{"compound": "Cs2BiSbTe4", "space_group": "C2/m, #12", "method": "PBEsol", "mean distance from the Cs site to its 6 nearest neighbours [Å]": 3.754}
{"compound": "CsSbSe2", "space_group": "P2/c, #13", "method": "PBE", "mean distance from the Cs site to its 6 nearest neighbours [Å]": 3.720}